Computed values

otherwise H-terminated 4H-SiC(000-1) with bilayer steps, reaction C2H2(g) → C2H2* (addition to dangling bonds; one C atom bonds to each site) at an atom of a step's edge and a top atom bonded to it (bare Si and bare C), lateral cell area of 2.62 nm²
functional: RPBE//r2SCAN+rVV10
remark: r2SCAN+rVV10 missed its lab check on barriers
activation energy with respect to the adsorbed reactant: 0.33 eV
transition state energy with respect to the isolated reactants: 0.44 eV
ΔE‡_rev: 2.58 eV
overall energy barrier (largest rise from any state to a later one): 0.44 eV

rutile GeO2 (space group P4_2/mnm), aluminum atom occupying a germanium lattice site, charge 0, spin 1/2, about Cs symmetry, nucleus: O with 3 Ge at 1.89 to 1.90 Å, 2.66 Å from the atom with the most spin, mean of 2 alike
functional: PBEsol on HSE06 geometries
isotropic part of the ¹⁷O hyperfine tensor: -0.89 MHz
oxygen-17 anisotropic hyperfine constant b, defined by A∥ = a + 2b: -5.10 MHz
C_Q(¹⁷O): 7.13 MHz
net spin within the atom's Voronoi cell: 0.030 electrons

HfN (space group Fm-3m), fluorine trapped by the hafnium vacancy, fluorine with 3 Hf and 4 N in its coordination shell
functional: r2SCAN+rVV10 on rescaled r2SCAN geometries
remark: not checked against measurements
interstitial F–vacancy binding energy without zero-point correction (positive = attractive): 1.56 eV
F–vacancy binding energy (relative to interstitial F, positive for attraction, with r2SCAN ZPE correction): 1.59 eV

beta-MoB, (111)-oriented single crystal, current direction [10-1], completely diffuse boundary scattering at the surfaces
functional: r2SCAN + a Boltzmann size-effect model
remark: not checked against measurements; its bulk resistivity comes from a calculation that missed its lab check
ρ(295 K) of a square wire, w = h = 5 nm: 27.0 μΩ cm
ρ(295 K) of a square wire, w = h = 10 nm: 19.9 μΩ cm
ρ(295 K) of a square wire, w = h = 20 nm: 16.4 μΩ cm

decomposition of adsorbed MoOBr2 to adsorbed MoOBr and adsorbed Br on the silicon-terminated (10-11) face of hexagonal MoSi2
functional: harmonic transition-state theory on optB88-vdW//rev-vdW-DF2
remark: the same calculation in rev-vdW-DF2 missed its lab check on barriers
log10 of the forward rate constant in s⁻¹ at 200 °C: 4.6
log10 of the forward rate constant in s⁻¹ at 300 °C: 5.9
log10 of the forward rate constant in s⁻¹ at 400 °C: 6.9

fluorite CaF2, phosphorus atom occupying a calcium lattice site
functional: G₀W₀@r2SCAN + r2SCAN relaxation energies
remark: an unsure finite-size correction; a charge may not be stable; the host's gap may be too narrow; not converged with the cell's size; not checked against measurements
trap level E_t − E_v (−2/−3): 9.28 eV
trap level E_t − E_v (−3/−4): 9.38 eV

amorphous In-Ga-Zn oxide (In:Ga:Zn = 2:1:1), O atom (bonded to 3 In and 1 Zn; 3.52 Å from the defect) at interstitial H (charge +1; as a hydroxyl; nearest metals Ga at 2.5 Å, In at 2.6 Å, In at 2.6 Å, Zn at 2.8 Å and In at 2.9 Å)
functional: LAK on r2SCAN geometries
remark: such values missed their lab check; a learned potential made the glass
¹⁷O quadrupole coupling constant (C_Q): 2.94 MHz

aqueous reaction of water with the SiGe model cluster Si(GeH3)(OH)2-GeH3 that breaks the Si–Ge bond, microsolvated by 3 additional waters, in pure water, direct adduct-free channel, not the lowest channel located
functional: ωB97M-V/C-PCM//B3LYP-D4
remark: this method missed its lab check; ωB97M-V's barriers for Ge and SiGe are far above those from measured etch rates
Gibbs free energy barrier at 25 °C (largest rise from the reactants or any preceding minimum): 86.7 kJ/mol

amorphous Ga-Zn mixed oxide with a molar Ga-to-Zn ratio of 5:1, Ga atom (bonded to 4 O and 1 H; to 4 O without the defect; 1.72 Å from the defect) at interstitial H (charge -1; as H on metal; nearest metals Zn at 1.7 Å, Ga at 1.7 Å, Zn at 3.1 Å, Ga at 3.2 Å and Zn at 3.2 Å)
functional: DFT-r2SCAN
remark: such values missed their lab check; a learned potential made the glass; usually not the lowest form at this charge; includes a lasting rearrangement of the glass
⁷¹Ga quadrupole coupling C_Q (eQV_zz/h): -13.1 MHz
asymmetry η_Q of the quadrupole coupling tensor: 0.36

Pt(100)
functional: RPBE
vacuum work function: 5.51 eV

amorphous SiO2 with 4.1 OH per nm², band of the Hf-N stretch of N bonded to two C and Hf (mixed with the rock of CH3 bonded to N; the higher in wavenumber of 2 such; one mode per cell) at the reacting site before the step O-H* + O-Hf(C5H5)(NMe2)2* → (O)2Hf(C5H5)(NMe2)* + HNMe2 (earlier: HfCp(NMe2)3 binds at O-H and loses NMe2 as HNMe2), 1.5 nm² cell
functional: r2SCAN+rVV10
remark: one small patch, and a learned potential made the glass
average interatomic distance in the bonds that stretch: 2.006 Å
longitudinal interatomic force constant (Cartesian IFC) of the bond: 19.8 eV/Å²
relative contribution of the named vibration to the band: 42 %

gaseous GeH3Me, name: methylgermane
functional: r2SCAN-D4//ωB97X-D3(BJ)
remark: not checked against measurements
IP_vert: 11.06 eV
adiabatic ionization energy (cation is a weakly bound complex of fragments): 9.63 eV